Computed values

pristine Rh(111), surface Rh atom (bonded to H and 9 Rh; level with the adsorbate-free surface's top heavy atom; one of 3 alike) beside reacted HCl (split into Cl (on Rh) and H (on Rh)), adsorbed at a surface density of 1.01 × 10¹⁴ per cm²; PBEsol ΔSCF on r²SCAN+rVV10 geometries (remark: other products may be lower); Rh 3d5/2 binding energy (referenced to the Fermi level, calibrated to one measured line) 306.79 eV; XPS chemical shift of Rh 3d5/2 from the substrate component -0.43 eV